At the optB88-vdW on rev-vdW-DF2 geometries level, an ordered monolayer of the phosphonic acid C6H2F5O3P (R-PO(OH)2 → RPO3H* + ½ H2, R = pentafluorophenyl) on bare (110) surface of RuAl (remark: not checked against measurements; r2SCAN+rVV10's magnetism here may be an artefact; a small difference, which magnifies errors) shows a differential reaction energy per molecule from 2.66 to 3.19 molecules/nm² (negative = favorable) of -3.9 eV and a differential reaction energy per molecule from 3.19 to 3.99 molecules/nm² (negative = favorable) of -3.0 eV.